DFT results

We ran r²SCAN+rVV10 on a full inhibitor layer of methanesulfonic acid (bound by MeSO3H + OH* → CH3SO3* + H2O) on a-Al2O3 with an OH site density of 7.2 sites/nm² (lateral cell area 1.11 nm², 3.6 molecules per square nanometre) (remark: one patch of a glass that a learned potential made; the slab has a lower form) and found that its average length of the O–Al bonds anchoring the molecules to the surface is 1.83 angstrom, its mean Bader charge of the largest adsorbed fragment of a molecule is -0.87 e and its Δμ per cell vs. the uninhibited surface (positive for positive end outward) is -0.02 e Å.